DFT results

## Cu4Na5O9 (P-1, #2)
r2SCAN results
remark: the magnetic order is undecided
maximum local magnetic moment: 0.59 μB
magnetisation μ0M: 0.18 T
energy advantage of parallel spin alignment over the best alternative arrangement: 0.0 meV per magnetic atom

## Co2MgS4 (R-3m, #166)
r2SCAN results
maximum local magnetic moment: 2.08 μB
magnetisation μ0M: 0.00 T
unsigned degree of spin polarisation at EF: 0.0 %
energy advantage of parallel spin alignment over the best alternative arrangement: -118.6 meV per magnetic atom

## CrF4K (Cmcm, #63)
r2SCAN+U results
maximum local magnetic moment: 2.37 μB
magnetisation μ0M: 0.00 T
energy advantage of parallel spin alignment over the best alternative arrangement: -20 meV per magnetic atom

## cubic Heusler GaMnNi2
PBE results
maximum local magnetic moment: 3.32 μB
magnetisation μ0M: 0.98 T
unsigned degree of spin polarisation at EF: 31 %
energy advantage of parallel spin alignment over the best alternative arrangement: 64 meV per magnetic atom
experiment: ordered moment 2.27 μB (for Mn, 230 K, Mn on Mn site), saturation magnetisation 0.603 T (Heusler, 290 K)

## Cl3Cr7Se9 (Cm, #8)
r2SCAN results
maximum local magnetic moment: 3.07 μB
magnetisation μ0M: 0.60 T
energy advantage of parallel spin alignment over the best alternative arrangement: 18 meV per magnetic atom

## VCoPt (Imm2)
r2SCAN results
maximum local magnetic moment: 1.64 μB
magnetisation μ0M: 0.00 T
unsigned degree of spin polarisation at EF: 0.0 %
energy advantage of parallel spin alignment over the best alternative arrangement: -22 meV per magnetic atom

## Cl6Cs2Re (Fm-3m, #225)
PBE results
maximum local magnetic moment: 1.77 μB
magnetisation μ0M: 0.00 T
energy advantage of parallel spin alignment over the best alternative arrangement: -6 meV per magnetic atom

## NaO6Tc2Y (P2_1/m, #11)
r2SCAN results
maximum local magnetic moment: 1.53 μB
magnetisation μ0M: 0.00 T
energy advantage of parallel spin alignment over the best alternative arrangement: -220 meV per magnetic atom